DFT results

compound; symmetry; theory; spin splitting of the valence band [meV]; valence-band spin-splitting constant [eV Å]; conduction-electron spin splitting [meV]; coefficient α of the linear-in-k spin splitting in the conduction band [eV Å]
CaTeF₆; No. 225; r2SCAN + spin-orbit coupling; 0.00; 0.00; 0.00; 0.00
Cs₃NbSe₄; No. 62; r2SCAN + spin-orbit coupling; 0.00; 0.00; 0.00; 0.00